DFT results

Formula; Space group; System; Functional; Remark; Result; measured
Ni3CuSi2; #191; -; PBEsol; -; "ab-plane ρ × λ 16.61 10⁻¹⁶ Ω m²; c-axis resistivity scaling figure of merit (ρ0λ) 6.911 10⁻¹⁶ Ω m²; Poisson's ratio (Voigt–Reuss–Hill average) 0.290; speed of sound (longitudinal, polycrystalline) 6.674 km s⁻¹; transverse wave speed cT in a polycrystalline solid 3.629 km s⁻¹; θD from the mean sound velocity 518.0 K"; -
YHfZr; #156; -; r²SCAN; -; lowest optical-branch frequency at the BZ center (negative for an imaginary mode) 54.67 cm-1; -
Mg2PbGePAs3; #1; -; r²SCAN; -; lowest optical-branch frequency at the BZ center (negative for an imaginary mode) 63.15 cm-1; -
Sr2RuCuSi2; #115; -; r2SCAN+rVV10; doubtful: it includes the strain energy of another functional's geometry; formation energy -0.42 eV/atom; -
1T-PdSe2; P-3m1; -2% uniaxial strain along [0001]; WC; -; "density of states N(E) averaged over approximately EF ± 0.2 eV 0.418 states/eV per atom; mean carrier speed at the Fermi energy 5.291 10⁵ m/s"; -
Mg2Mn3O8; #186; -; PBEsol; -; magnetic moment 0.69 μB/atom; -
Sn6SiC; #156; ε_biax = +1.5% in the (0001) plane, all other strains zero; GFN1-xTB (tight binding); -; "strain energy per atom 4.361 meV per atom; mean in-plane stress σ∥ (positive = tensile) 1.666 GPa"; -
HfSn3Zr4O2; Fmmm; -; PBEsol; -; formation energy -1.01 eV/atom; -
CaBiS2Br; #12; -; PBEsol; -; bulk modulus B 35 GPa; -
fluorite-type mercuric fluoride; -; -; HSE06; -; "density 9.154 g/cc; average nearest-neighbor distance 2.413 Å; cell length a 5.573 Å; average distance from Hg to its 8 nearest neighbors 2.413 Å"; a = 5.54 Å (fluorite type)
TaPt2; #71; -; PBEsol; -; "transverse wave speed cT in a polycrystalline solid 2.448 km s⁻¹; θD from the mean sound velocity 326.6 K"; -
Cs2Pb2I2Cl3Br; Amm2; -; PET-OMat-S (machine-learned potential); without LO-TO splitting; ω_max(Γ) 205 cm-1; -
Cs2HfCl4Br2; #139; -; SevenNet-l3i5 (machine-learned potential); -; V/N 36.3 A^3/atom; -
B2 PdIn; -; ε_biax = +2% in the (111) plane, all other strains zero; PET-MAD-S 1.6 (machine-learned potential); without LO-TO splitting; ω_max(Γ) 130 cm-1; -
ordered Mg0.25Zn0.75F2; #71; -; r2SCAN+D4; -; ε(0) 6.8; -
Ge3S2Se; #71; -; PET-MAD-S 1.6 (machine-learned potential); -; lowest optical-branch frequency at the BZ center (negative for an imaginary mode) -147.0 cm-1; -